| Formula | Space group | System | Theory | Remark | Result |
|---|---|---|---|---|---|
| Mo | #229 | [0-11]-oriented step edge, as found on vicinal surfaces inclined toward (100), on the (211) face, obtained from the unreconstructed stepped (12 5 5) surface with single-layer steps and 15.3 Å terraces | PBEsol | - | E_step(unrelaxed) − E_step(relaxed) per step period 31 meV; number of extra broken bonds per step period relative to the terraces (3.25 Å cutoff) 0.67; translational period parallel to the ledge 4.42 Å; h_step 1.28 Å |
| gas-phase reaction AlH2(NEt2) → AlH3 + EtN=CHMe | - | - | PBE0-D3(BJ) | not checked against measurements; the saddle lies below the separated products | enthalpy of activation at 298 K (one step) 129.1 kJ/mol; activation entropy ΔS‡ at T = 298 K and p = 1 bar for a single step -4 J/(mol K) |